- a-SiO2 with 4.1 surface OH sites per nm², etch step (*O)SiCl3 + HCl(g) + H2O(g) → *OH + H2O(g) + SiCl4(g) (HCl breaking the last Si-O back bond, with H2O as the proton's relay; once the site has reacted with 2 HCl), Si site with initial bond lengths Si-O 1.61 Å and Si-Cl 2.01, 2.03, 2.04 Å, breaking the 1.61 Å bond, 1.45 nm² cell: HSE06-D3(BJ)//r2SCAN+rVV10 (remark: not checked against measurements; one patch of a glass that a learned potential made; one site of one small amorphous model; the surface is metastable, as it has a lower form) net energy change from isolated reactants to isolated products 0.29 eV, reaction energy from separated reactants to adsorbed products -0.36 eV, total desorption energy of the two gaseous products 0.65 eV